W2Mo2Se7Te in P3m1, ε_biax = +3% in the (0001) plane by GFN1-xTB (tight binding) => volume 20 Å³/atom
GaAlAs2 in Ima2 by MACE-MPA-0 (machine-learned potential) => volume 24 Å³/atom
Mg10AlAs in Amm2, -1.2% uniaxial deformation along [010] by PBEsol => volume 21 Å³/atom
Y6ScAlN8 in C2/m by PBEsol => volume 13 Å³/atom